{"formula": "NbMoRu6", "sg": "P4/mmm", "case": "under +2% of biaxial strain in the (001) plane", "xc": "GGA-PBE", "DOS near EF (about ±0.4 eV) [states/eV per atom]": 1.070}